MGGAC gives Si13 Sn1 [Imm2] a computed widest gap near the Fermi level of 0.777 eV and a computed gap between filled and empty levels of 0.777 eV.